RPBE at r²SCAN's lattice gives Ti on Hf's site next to interstitial H in monoclinic HfO2 (space group P21/c) (charge 0, C1 symmetry, local vibrational mode: the 3rd highest of 3, a bend or wag of H across its bond to O) (remark: may lie within the host's longitudinal optical band) a harmonic wavenumber of 853 1/cm.
PBEsol at r²SCAN's lattice gives Be on In's site next to Sn on In's site in zinc-blende InP (space group F-43m) (charge 0, Cs symmetry, local vibrational mode: the 2nd highest of 6) an ω$_{harm}$ (64-site cell, 1 k-point) of 457 1/cm.
HSE06 at r²SCAN's lattice gives the nitrogen–nitrogen complex (N$_{O}$–N$_{O}$) in cubic Sc$_2$O$_3$ (charge +2, C2 symmetry, local vibrational mode: the only one, mainly a stretch of N-N) (remark: its lab check passed, but had no case like this) a harmonic wavenumber of 1537 1/cm.
PBEsol predicts that the band of the antisymmetric Ru-C stretch of CH bonded to two C and Ru (mixed with the skeletal bend at CH bonded to two C and Ru; one mode per cell) at the reacting site after the step Ru(chd)(CO)3 → Ru(chd)(CO)2* + CO (chd = 1,3-cyclohexadiene) on (0001)-oriented β-Si$_3$N$_4$ with 6.0 NH$_2$ and 6.0 NH surface species per nm² (computational cell 1.5 nm² in area) (remark: such values missed their lab check in r2SCAN+rVV10; the product may have lower forms) has a harmonic wavenumber of 330 1/cm.
rev-vdW-DF2 gives the band of the bend of OH bonded to three La (mixed with the antisymmetric La-O stretch of OH bonded to three La; the 5th highest in wavenumber of 6 such; 6 modes per cell) on hydroxyl-covered (0001) facet of hexagonal-phase La$_2$O$_3$ (10.0 OH/nm²) (computational cell 1.2 nm² in area) (remark: such values missed their lab check in r2SCAN+rVV10; one of several forms of this termination) an intensity-weighted band centre (harmonic) of 511 1/cm.
r²SCAN+rVV10 predicts that a loss peak (mostly the symmetric C-H stretch of CH3 bonded to O) in the infrared difference spectrum (after less before, reacting groups only, field normal to the surface, 20 cm-1 line width) of the step OMe* → O* + CH3* (earlier: OMe is adsorbed alone) on pristine Ru(0001) slab (computational cell 1.0 nm² in area) (remark: such values missed their lab check in r2SCAN+rVV10; the product may have lower forms) has a harmonic wavenumber of 3000 1/cm.
r²SCAN+rVV10 gives the band of the skeletal bend at CH bonded to two C (the 3rd highest in wavenumber of 4 such; one mode per cell) at the reacting site after the step O-H* + SiPh(OMe)3 → O-SiPh(OMe)2* + MeOH on surface-hydroxylated α-Al$_2$O$_3$(0001) with bridge-bonded OH at an areal density of 15.3 nm⁻² (computational cell 1.4 nm² in area) (remark: such values missed their lab check in r2SCAN+rVV10; the product may have lower forms) a harmonic wavenumber of 632 1/cm and a harmonic vibrational frequency upon H-to-D isotopic substitution of 604 1/cm.
r²SCAN+rVV10 predicts that a loss peak (mostly the symmetric C-H stretch of CH3 bonded to O) in the infrared difference spectrum (after less before, reacting groups only, field normal to the surface, 20 cm-1 line width) of the step OMe* + H* → MeOH (earlier: MeOH dissociates at a bond to H) on pristine Rh(111) slab (computational cell 1.0 nm² in area) (remark: such values missed their lab check in r2SCAN+rVV10; the product may have lower forms) has a harmonic wavenumber of 2997 1/cm.
r2SCAN predicts that P on Si's site next to a vacancy of Zr in ZrSiO4 (space group I41/amd) (charge -1, C1 symmetry, local vibrational mode: the 2nd highest of 3 found about its light atoms, mainly a stretch of Si-O, in a phonon gap) (remark: its lab check passed, but had no case like this) has a harmonic wavenumber of 771 1/cm, an ω$_{harm}$ (¹⁶O→¹⁸O at defect O) of 746 1/cm and a harmonic frequency with one ²⁸Si atom 1.71 Å from the defect's O replaced by ³⁰Si of 764 1/cm.
PBEsol predicts that the band of the In-O stretch of O bonded to Al, Ga and In (mixed with the bend of OH bonded to Al and In; one mode per cell) at the reacting site before the step O-H* + O-AlMe2* → (O)2AlMe* + CH4 (earlier: AlMe3 monomer binds at O-H and loses Me as CH4) on amorphous InGaZnO$_4$ with a surface OH density of 6.9 nm⁻² (computational cell 1.2 nm² in area) (remark: such values missed their lab check in r2SCAN+rVV10; one small patch, and a learned potential made the glass; less sure, as it couples to atoms that were held) has a harmonic wavenumber of 373 1/cm.
r²SCAN+rVV10 gives the band of the bend of CH bonded to two C and Hf (mixed with the C-C stretch of CH bonded to two C and Hf; the 3rd highest in wavenumber of 5 such; 2 modes per cell) at the reacting site before the step O-Hf(C5H5)(OH)2* + H2O → O-Hf(OH)3* + CpH (earlier: HfCp(NMe2)3 binds at O-H and loses NMe2 as HNMe2, then H2O replaces the grafted group's NMe2 with OH, releasing HNMe2 (twice)) on OH-terminated α-cristobalite SiO$_2$(101) with 4.9 single Si-OH groups per nm² (computational cell 1.6 nm² in area) (remark: such values missed their lab check in r2SCAN+rVV10) an intensity-weighted band centre (harmonic) of 1032 1/cm and a harmonic vibrational frequency upon H-to-D isotopic substitution of 785 1/cm.
HSE06 at r²SCAN's lattice predicts that the silicon–silicon complex (Si$_{Zr}$–Si$_{Zr}$) in m-ZrO$_2$ (charge +1, C1 symmetry, local vibrational mode: the highest of 3, mainly a stretch of O-Si) (remark: its lab check passed, but had no case like this) has an ω$_{harm}$ (72-site cell, 1 k-point) of 928 1/cm.
HSE06 at r²SCAN's lattice predicts that Cl on Se's site next to Li on Zn's site in zinc-blende ZnSe (space group F-43m) (charge 0, C3v symmetry, local vibrational mode: the 2nd highest of 2) has an ω$_{harm}$ (64-site cell, 1 k-point) of 284 1/cm.
r²SCAN+rVV10 gives the band of the bend of GeH bonded to three Si (2 modes per cell) at the reacting site before the step Si-H* + Hf(NEtMe)4 → Si-Hf(NEtMe)3* + HNEtMe on H-terminated Si$_{0.5}$Ge$_{0.5}$(100)-(2×1) (one H per dimer atom) (computational cell 1.2 nm² in area) (remark: one random arrangement of the alloy) an intensity-weighted band centre (harmonic) of 568 1/cm and a harmonic vibrational frequency upon H-to-D isotopic substitution of 406 1/cm.
r²SCAN+rVV10 gives the band of the umbrella of CH3 bonded to Si (one mode per cell) at the reacting site after the step Ga(CH3)3(g) → Ga(CH3)2* + CH3* (at two bonded surface atoms (bare Si and bare Si)) on otherwise H-terminated Si(110) (computational cell 1.3 nm² in area) (remark: the product may have lower forms) a harmonic wavenumber of 1244 1/cm and a harmonic vibrational frequency upon H-to-D isotopic substitution of 970 1/cm.
r2SCAN predicts that the zirconium–hydrogen complex (Zr$_{Al}$–H$_{i}$) in w-AlN (charge 0, Cs symmetry, local vibrational mode: the highest of 3, mainly a stretch of Zr-H) has a harmonic wavenumber of 1859 1/cm and a harmonic vibrational frequency of the deuterated defect (H → D) of 1326 1/cm.
rev-vdW-DF2 gives the band of the Mo-Cl stretch of Cl bonded to Mo (one mode per cell) at the reacting site after the step MoO2Cl2 → MoO2Cl* + Cl* on pristine Pt(111) slab (computational cell 1.1 nm² in area) (remark: such values missed their lab check in r2SCAN+rVV10; the product may have lower forms) a harmonic wavenumber of 404 1/cm.
r2SCAN gives Cd on Ga's site next to interstitial Be in wurtzite GaN (space group P63mc) (charge +1, C1 but nearly Cs symmetry, local vibrational mode: the 7th highest of 7, in a phonon gap) (remark: its lab check passed, but had no case like this) a harmonic wavenumber of 451 1/cm and a harmonic vibrational frequency with one ¹⁴N atom 1.60 Å from the defect's Be replaced by ¹⁵N of 445 1/cm.
HSE06 predicts that the carbon–chlorine complex (C$_{S}$–Cl$_{S}$) in molybdenite (MoS$_2$) (space group No. 194) (2H polytype, at the measured lattice, charge +1, C3v symmetry, local vibrational mode: the 2nd highest of 2, 2-fold degenerate) has a harmonic wavenumber of 621 1/cm.
rev-vdW-DF2 predicts that the band of the antisymmetric C-H stretch of CH3 bonded to Ir (2 modes per cell) at the reacting site after the step GaMe3 → GaMe2* + Me* on pristine Ir(111) slab (computational cell 1.0 nm² in area) (remark: such values missed their lab check in r2SCAN+rVV10; the product may have lower forms) has an intensity-weighted band centre (harmonic) of 3010 1/cm.
HSE06 at r²SCAN's lattice predicts that the nitrogen–hydrogen complex (N$_{O}$–H$_{i}$) in α-quartz GeO$_2$ (space group No. 152) (charge 0, C1 symmetry, local vibrational mode: the 2nd highest of 3, a bend or wag of H across its bond to N) has a harmonic wavenumber of 1247 1/cm.
RPBE at r²SCAN's lattice predicts that the silicon–zinc complex (Si$_{Ga}$–Zn$_{Ga}$) in monoclinic Ga$_2$O$_3$ (charge 0, at a 4-fold site of Ga, C1 symmetry, local vibrational mode: the 2nd highest of 4, mainly a stretch of O-Si) (remark: its lab check passed, but had no case like this) has a harmonic wavenumber of 865 1/cm.
r2SCAN gives Be on Ga's site next to Sn on Ga's site in zinc-blende GaAs (space group F-43m) (charge 0, Cs symmetry, local vibrational mode: the 2nd highest of 3) a harmonic wavenumber of 476 1/cm and an ω$_{harm}$ (64-site cell, 1 k-point) of 489 1/cm.
PBEsol at r²SCAN's lattice gives the aluminum–hydrogen complex (Al$_{Mg}$–H$_{i}$) in B1 MgO (charge 0, Cs symmetry, local vibrational mode: the 3rd highest of 4) an ω$_{harm}$ (78-site cell, 1 k-point) of 1466 1/cm.